Formula	Symmetry	System	Method	Remark	Result
Zr2PbC	P63/mmc	(11-20) surface, 6.7 Å film	r2SCAN+SOC	doubtful: it includes the strain energy of another functional's geometry	surface energy 1.85 J/m2
(110) RuPdAs surface	F$\bar{4}$3m, cubic	10.1 Å thick film	r2SCAN meta-GGA	-	work function 4.68 eV
GeGaSbSe	-	point defect Au$_\text{Ge}$ in a sheet, 1 out of 9	HSE12s	doubtful	net spin moment of the cell 1 μB
face-centered cubic gold	-	point defect Y$_\text{Au}$, 1 out of 27	r2SCAN meta-GGA	-	lattice constant a 4.149 Å; mean distance from the doped site to its 12 nearest neighbours 2.948 Å; change in volume per atom 1.889 %
ThCdNAs	R$\bar{3}$m, rhombohedral	-	r2SCAN meta-GGA	-	lattice constant a 4.192 Å; lattice constant c 33.01 Å
CoNiCu$_3$	-	film, in (11$\bar{2}$0) orientation,, thickness: approx. 7 Å	HSE06 hybrid DFT	-	net magnetic moment 0.57 μB/atom
NiCu$_2$Al$_2$	-	film, in (010) orientation,, ~7 Å thick ({001} of the parent tetragonal lattice), outermost Al replaced by Ga	r2SCAN meta-GGA	-	density of states within about 0.2 eV of the Fermi level 0.363 states/eV per atom
(11$\bar{2}$0) SrCaNiZn surface	R3m, rhombohedral	4.2 Å thick film	AM05	-	calculated band gap 0.00 eV
Sc2Mn3Ge	P63/mmc	(10-10) surface, 8.5 Å film	r2SCAN meta-GGA	-	density of states within about 0.2 eV of the Fermi level 1.033 states/eV per atom; spin polarisation near the Fermi level -14.66 %; largest spin moment on one atom 3.791 μB
Pt$_2$Cu$_5$Ge	Pbam, orthorhombic	neutral point defect Cu$_\text{Pt}$, 32 atoms/cell	DFT (PBEsol)	-	density of states within about 0.4 eV of the Fermi level 0.340 states/eV per atom
NiCu2Al	I-4m2	(100) surface, 9.1 Å film	HSE06 hybrid DFT	doubtful: it includes the strain energy of another functional's geometry	surface energy 1.69 J/m2
Nb$_2$MoCo	Fm$\bar{3}$m, cubic	-	DFT (PBEsol)	-	volume 15.2 Å³/atom
(010) Ba$_2$SrTaO$_6$ surface	C2/m, monoclinic	12.1 Å thick film	DFT-LDA	-	density of states within about 0.2 eV of the Fermi level 1.023 states/eV per atom
BaTlAs	P3m1	(11-20) surface, 11.5 Å film	PET-OMat-S (machine-learned potential)	-	surface energy 0.38 J/m2
Sc$_3$Se	-	film, in (001) orientation,, thickness: approx. 8 Å	mBEEF	-	density of states within about 0.2 eV of the Fermi level 1.083 states/eV per atom
Na$_2$MnSnSe$_4$	I$\bar{4}$, tetragonal	point defect Ga$_\text{Sn}$, 1 out of 4	PBEsol+DMFT	-	largest lasting moment of a d shell in the paramagnet 4.664 μB; largest instantaneous moment of a d shell 4.701 μB